Computed values

HgInAlTe4 (I-4) / r2SCAN+rVV10 / electron effective mass in the ab plane 0.15 m₀ / me*[001] 0.27 m₀
CaLaNS (R3m) / DFT-r2SCAN / bulk modulus B0 84 GPa
Co1 Ga3 Y1 (Pm-3m, no. 221) / DFT-r2SCAN / saturation magnetisation μ_0M_s 0.047 T / spin polarisation at the Fermi level -16 %
P14 Pb1 Zn1 (Pnma, no. 62) / r2SCAN with spin–orbit coupling / spin-splitting energy ΔE (VB) 0.00 meV / valence-band spin-splitting constant 0.00 eV Å / spin-orbit-induced spin splitting in the conduction band 0.00 meV / conduction-band spin-splitting coefficient α 0.00 eV Å
Ag1 Ga2 La3 (P4/mmm, no. 123) / DFT-r2SCAN / average Bader charge of La 1.21 e / average Bader charge of Ag -1.09 e / average Bader charge of Ga -1.27 e
C13H13NO4 (P-1, no. 2) / r2SCAN+rVV10 / EFG tensor eigenvalue Vzz for N 2.30 ×10²¹ V/m² / quadrupole asymmetry parameter for nitrogen 0.74 / magnitude of the N quadrupole coupling constant 1.14 MHz / maximum nitrogen nuclear quadrupole resonance (NQR) frequency 1.06 MHz
C20H15NS (P2_1, no. 4) / r2SCAN+rVV10 shifted to the HSE06 gap / RI at 589 nm (along b) 1.79 / real part of the refractive index at 589 nm with the electric field 21° off the a axis 1.99 / 589 nm refractive index for polarization 30° off the c-axis 2.28
Ni1 O12 Te4 (P1, no. 1) / r2SCAN+U / electron density-of-states effective mass 0.88 m₀ / effective DOS Nc (T = 300 K) 2.1e+19 cm⁻³ / energy separation to the next conduction band of the same spin 1.77 eV / energy of the opposite-spin conduction band minimum above the CBM 0.02 eV / hole effective mass mp* 1.7 m₀ / hole density-of-states effective mass 1.9 m₀